Li3VTe4 (space group P-43m) by LMBJ → hole conductivity effective mass (directional harmonic mean) 1.368 m_e
Ti2Pt2GeSi (space group R3m) by AM05 → hole conductivity effective mass (directional harmonic mean) 0.702 m_e
Na2ZnHfSeS3 (space group Cm) by r²SCAN (remark: doubtful) → hole conductivity effective mass (directional harmonic mean) 1.372 m_e
In2AsPSe8 (space group P1) by r²SCAN+D3(BJ) → hole conductivity effective mass (directional harmonic mean) 0.651 m_e, isotropic shear modulus μ (Hill approximation) 8.14 GPa, isotropic Young's modulus in the Voigt–Reuss–Hill (VRH) scheme 21.24 GPa, Poisson's ratio (Voigt–Reuss–Hill average) 0.305
KNaSe (space group P4/nmm) by LDA (remark: doubtful) → hole conductivity effective mass (directional harmonic mean) 1.153 m_e
CsHg2InSe4 (space group I222) by r²SCAN (remark: doubtful) → hole conductivity effective mass (directional harmonic mean) 1.436 m_e
Hf2SnS4Se2 (space group Cm) by r²SCAN+D3(BJ) → hole conductivity effective mass (directional harmonic mean) 0.501 m_e
Mg2BeHgZn2S6 (space group C2) by optPBE-vdW → hole conductivity effective mass (directional harmonic mean) 0.585 m_e
ZrNbO4F (space group P2221) by PBEsol → hole conductivity effective mass (directional harmonic mean) 1.884 m_e, isotropic shear modulus μ (Hill approximation) 66.64 GPa, isotropic Young's modulus in the Voigt–Reuss–Hill (VRH) scheme 174.2 GPa, Poisson's ratio (Voigt–Reuss–Hill average) 0.307, polycrystalline longitudinal sound velocity 7.060 km s⁻¹, S-wave velocity of the polycrystalline material 3.724 km s⁻¹
GaTaO4 (space group Cmmm) by LDA → hole conductivity effective mass (directional harmonic mean) 1.707 m_e, isotropic shear modulus μ (Hill approximation) 105.7 GPa, isotropic Young's modulus in the Voigt–Reuss–Hill (VRH) scheme 274.6 GPa, Poisson's ratio (Voigt–Reuss–Hill average) 0.299, polycrystalline longitudinal sound velocity 6.721 km s⁻¹
NaMoGa2F6 (space group Fm-3m) by HISS (remark: doubtful) → hole conductivity effective mass (directional harmonic mean) 7.096 m_e
MgHg4S5 (space group R3m) by r²SCAN+rVV10 (remark: doubtful: the gap is so narrow that the bands may be inverted) → hole conductivity effective mass (directional harmonic mean) 0.097 m_e